We ran r2SCAN+rVV10 on the barium thorium telluride Ba3ThTe7 (space group Imm2) and found that its net magnetization is 0.00 μ_B/atom.

When the (20-3) surface of RbNaCd3O4 (space group Cm) is calculated with r²SCAN (remark: may be polar), the surface energy σ is 0.58 J m-2.

When Tm4ZrN5 (space group I4/m) is calculated with r²SCAN, the shear modulus G is 157 GPa and the Young's modulus (Y) is 375 GPa.

When GeVO(PO4) (space group P-1) is calculated with r2SCAN+U, the MFP above which phonons contribute half of κL at 300 K from the Boltzmann transport equation with r²SCAN+U is 41.8 nm and the Γ_4ph/Γ_total of heat-carrying phonons at 300 K (r2SCAN+U, BTE) is 10.6 %.